DFT results

Compound, System, Theory, Remark, Surface stress component parallel to the 5.90 Å lattice vector (positive = tensile) [N/m], Tension-positive surface stress at right angles to the cell's 5.90 Å side [N/m], Surface shear stress magnitude along the 5.90 Å cell vector [N/m]
free-standing (110)-cut membrane of rutile-structured TiO₂ (P42/mnm) comprising 4 cationic layers, "2×1 cell, with 1 × (O replaced by 2 Cl) on each face per 38 Å² cell", r²SCAN+rVV10, not checked against measurements, -0.25, 1.35, 0.00